According to PBEsol, a film, in (100) orientation, of PdCuGa intermetallic (thickness of about 8 Å, with substitution of the outermost Cu by Ag) has a work function φ of 4.48 eV.

At the PBEsol level, the (110) facet of orthorhombic TiVO<sub>4</sub> (titanium vanadium oxide) (Pmc2<sub>1</sub>) (film thickness 10.4 Å) shows a work function φ of 5.12 eV.

At the PBEsol level, the (110) surface of FePt5Zn4 (P4/mmm) (4.0 Å film) shows a work function φ of 5.00 eV.

At the LDA level, the (100) facet of tetragonal ScZr<sub>2</sub>Zn<sub>5</sub> intermetallic (I4/mmm) (film thickness 8.9 Å) shows a work function φ of 3.66 eV.

At the HSEsol level, a (110) film of Nb4Mo (about 10 Å thick ({310} on the underlying cubic axes), with W for the outermost Nb) shows a work function φ of 4.16 eV.

According to r2SCAN+SOC, the (001) facet of orthorhombic NbW<sub>6</sub>Mo<sub>5</sub> intermetallic (Immm) (film thickness 13.4 Å) has a work function φ of 4.68 eV.

At the HSE06 level, a (110) film of Ba2Pt3 (about 7 Å thick, with Ag for the outermost Pt) shows a work function φ of 2.77 eV.

According to PBEsol, the (010) facet of monoclinic NiAgCu<sub>2</sub>Al<sub>6</sub> intermetallic (Cm) (film thickness 6.2 Å) has a work function φ of 4.63 eV.

At the r2SCAN+SOC level, the (100) facet of tetragonal CaGa<sub>3</sub>Al intermetallic (I4mm) (film thickness 10.8 Å) shows a work function φ of 3.92 eV.

According to MS0, the (001) facet of tetragonal SrIr<sub>4</sub>In<sub>6</sub> intermetallic (I-42m) (film thickness 10.0 Å) has a work function φ of 4.17 eV.

According to LDA, a (110)-oriented rock salt scandium monoselenide surface (Fm-3m) (film thickness 21.0 Å) has a work function φ of 3.38 eV.

At the OFR2 level, the (110) surface of LaPtAuGa2 (P4/nmm) (6.6 Å film) shows a work function φ of 3.75 eV.

According to MGGAC, the (10-11) surface of Pd2Te3 (R-3c) (11.5 Å film) has a work function φ of 5.26 eV.

At the AM05 level, the (010) facet of orthorhombic Ba<sub>2</sub>AuCu intermetallic (Amm2) (film thickness 9.1 Å) shows a work function φ of 1.38 eV.

According to HSE06+D3(BJ), a two-dimensional structure of monoclinic NbWS<sub>3</sub>Se (Pm) (2 layers thick) (remark: doubtful) has a work function φ of 5.82 eV.

According to WC, the (001) facet of tetragonal HfTiGe (hafnium titanium germanide) (I4/mmm) (film thickness 14.7 Å) has a work function φ of 3.06 eV.

At the SCAN+rVV10 level, a film, in (0001) orientation, of Rh<sub>2</sub>In<sub>3</sub> intermetallic (thickness of about 11 Å, with substitution of the outermost In by Cd) shows a work function φ of 4.03 eV.

At the r2SCAN level, the (001) surface of Cr2Rh5 (C2/c) (6.7 Å film) (remark: doubtful) shows a work function φ of 4.35 eV.

According to optB88-vdW, the (100) surface of BaMgAl2Si (Imm2) (9.0 Å film) has a work function φ of 3.33 eV.

At the HSE06 level, Sb substituting for Sn (site 2 of 2) in a sheet of HfSn2PtSe8 (1 in 6) shows a work function φ of 5.62 eV.

According to r2SCAN+SOC, the (110) surface of RhPt2Al3 (P4/mmm) (10.3 Å film) has a work function φ of 4.95 eV.

According to r2SCAN+rVV10, the (110) facet of tetragonal CaScSe<sub>2</sub> (calcium scandium selenide) (P4/mmm) (film thickness 14.0 Å) has a work function φ of 2.50 eV.

At the HSE03 level, the (001) facet of monoclinic Ta<sub>10</sub>W intermetallic (C2/m) (film thickness 12.3 Å) shows a work function φ of 3.89 eV.

At the r2SCAN+SOC level, the (10-10) surface of MgRuAs (P-62m) (5.8 Å film) shows a work function φ of 4.17 eV.

At the PBEsol level, the (100) facet of tetragonal Ag<sub>2</sub>Al intermetallic (P4/nmm) (film thickness 10.0 Å) shows a work function φ of 4.29 eV.

According to r2SCAN, the (100) surface of FePd2Ni5 (I4/mmm) (5.5 Å film) has a work function φ of 4.80 eV.

According to PBEsol, the (110) facet of tetragonal LaCoPdSb<sub>2</sub> (lanthanum cobalt palladium antimonide) (P4/nmm) (film thickness 6.8 Å) has a work function φ of 4.05 eV.

According to WC, the (11-20) facet of trigonal Au<sub>3</sub>Ag<sub>2</sub>In<sub>4</sub> intermetallic (P3m1) (film thickness 6.7 Å) has a work function φ of 4.23 eV.

According to r2SCAN, the (10-10) facet of hexagonal CoNiGe (cobalt nickel germanide) (P-62m) (film thickness 5.7 Å) has a work function φ of 4.65 eV.

At the r2SCAN level, the point defect Se<sub>Te</sub> (6-fold site) in a sheet of gadolinium tritelluride (1 of 24 replaced) (remark: doubtful) shows a work function φ of 4.92 eV.

At the optB88-vdW level, the (110) facet of cubic LiCu<sub>2</sub>Si (lithium copper silicide) (Fm-3m) (film thickness 6.0 Å) shows a work function φ of 4.23 eV.

At the r2SCAN level, a film, in (001) orientation, of Pd<sub>2</sub>Ni intermetallic (thickness ≈ 12 Å, indexed as {110} in the underlying cubic cell, Cu substituted for the outermost Pd) shows a work function φ of 4.42 eV.